First-principles data

yttrium rhodium boride Y$_2$Rh$_5$B$_4$ (space group Fmmm) by r²SCAN => plasma frequency 2.95 eV, rms Fermi velocity 3.63 ×10⁵ m/s, resistivity times mean free path 22.3 ×10⁻¹⁶ Ω m², lowest plasma frequency 2.39 eV, highest plasma frequency 3.50 eV, resistivity times mean free path along best axis 16.6 ×10⁻¹⁶ Ω m²